Simulation summary

Calculations on the lanthanum yttrium aluminum oxide LaYAl2O6 in R32, rhombohedral with revPBE yield a volume of 11 Å³ per atom.